Relaxed structures from a DFT study of a free-standing (110) film of 6 cation layers cut from tetragonal (P42/nmc) ZrO2; indexed on a 3.6 × 3.6 × 5.2 Å cell, at +3% biaxial strain, bare

They can include metastable forms, forms that only their symmetry keeps from distorting, and reference structures, such as a clean host or a free molecule. Many lattices were held, and may come from another functional. Learned potentials proposed many of the starting structures, and made any amorphous part.

A film (24 O and 12 Zr atoms), relaxed in r2SCAN+rVV10:
36
Lattice="5.2362 0 0 0 5.3599 0 0 0 29.1" pbc="T T F"
O 1.945 0.853 7.02
O 4.538 3.595 7.134
Zr 0.692 2.128 7.847
Zr 3.303 4.88 7.951
O 4.399 1.085 8.738
O 1.778 3.689 8.657
O 1.463 1.389 9.67
O 3.986 4.208 9.894
Zr 2.417 3.008 10.557
Zr 5.112 0.45 10.724
O 3.695 1.741 11.502
O 1.474 4.539 11.603
O 1.016 1.838 12.068
O 4.193 4.742 12.484
Zr 2.637 0.695 13.086
Zr 0.406 3.477 13.237
O 2.314 2.67 13.958
O 1.224 5.143 14.248
O 3.857 0.839 14.795
O 4.943 3.314 15.11
Zr 3.039 2.508 15.804
Zr 0.01 5.275 15.984
O 1.593 1.219 16.551
O 3.568 4.181 16.968
O 4.075 1.431 17.44
O 0.915 4.306 17.692
Zr 2.493 0.256 18.324
Zr 4.916 3 18.59
O 1.111 1.6 19.148
O 3.37 4.046 19.472
O 3.37 1.132 20.218
O 0.477 3.715 20.455
Zr 1.812 2.268 21.066
Zr 4.297 4.924 21.225
O 0.588 0.947 21.867
O 3.063 3.64 22.08

A film (24 O and 12 Zr atoms), relaxed in r2SCAN+rVV10:
36
Lattice="5.2362 0 0 0 5.3599 0 0 0 28.9" pbc="T T F"
O 0.689 1.806 7.014
O 3.373 4.467 7.132
Zr 1.918 0.517 7.854
Zr 4.61 3.186 7.952
O 3.431 1.641 8.657
O 0.915 4.304 8.774
O 1.121 1.301 9.649
O 3.88 3.88 9.862
Zr 2.7 2.303 10.552
Zr 0.217 5.027 10.719
O 4.186 1.325 11.612
O 1.486 3.594 11.579
O 1.528 0.866 12.025
O 4.369 4.098 12.401
Zr 0.367 2.494 13.117
Zr 3.061 0.143 13.172
O 2.299 2.048 14.022
O 4.736 0.837 14.23
O 2.117 4.523 14.666
O 4.915 3.311 14.878
Zr 0.44 5.216 15.726
Zr 2.981 2.867 15.783
O 1.748 1.261 16.496
O 4.143 4.497 16.876
O 4.097 1.769 17.321
O 1.563 4.036 17.285
Zr 2.826 0.336 18.18
Zr 0.071 3.064 18.348
O 1.254 1.486 19.035
O 3.727 4.062 19.251
O 3.524 1.062 20.124
O 0.802 3.726 20.24
Zr 1.984 2.183 20.944
Zr 4.525 4.851 21.045
O 0.747 0.902 21.766
O 3.296 3.562 21.886

A film (24 O and 12 Zr atoms), relaxed in r2SCAN+rVV10:
36
Lattice="5.2362 0 0 0 5.3599 0 0 0 29.1" pbc="T T F"
O 1.979 0.839 7.024
O 4.575 3.582 7.137
Zr 0.728 2.115 7.852
Zr 3.34 4.866 7.953
O 4.433 1.073 8.742
O 1.813 3.676 8.659
O 1.496 1.377 9.674
O 4.019 4.194 9.895
Zr 2.45 2.998 10.561
Zr 5.143 0.437 10.726
O 3.724 1.727 11.508
O 1.499 4.522 11.604
O 1.044 1.82 12.07
O 4.214 4.722 12.482
Zr 2.66 0.676 13.086
Zr 0.425 3.456 13.237
O 2.335 2.651 13.961
O 1.243 5.124 14.246
O 3.875 0.817 14.796
O 4.965 3.289 15.108
Zr 3.056 2.485 15.806
Zr 0.031 5.253 15.981
O 1.612 1.197 16.557
O 3.593 4.159 16.959
O 4.094 1.401 17.441
O 0.947 4.269 17.682
Zr 2.523 0.215 18.322
Zr 4.956 2.959 18.58
O 1.124 1.541 19.153
O 3.401 3.991 19.458
O 3.369 1.06 20.23
O 0.497 3.653 20.457
Zr 1.812 2.19 21.076
Zr 4.303 4.85 21.226
O 0.584 0.876 21.877
O 3.068 3.567 22.076
